compound & symmetry & case & functional & wavenumber of the lowest-lying optical phonon at the Brillouin zone centre (negative if imaginary) [cm⁻¹] & mean electronic dielectric constant ε$_∞$ & directionally averaged long-wavelength refractive index \\
\hline
InOF & P21/c & on the lattice of ScOF & r2SCAN meta-GGA & 80.52 & 3.381 & 1.839 \\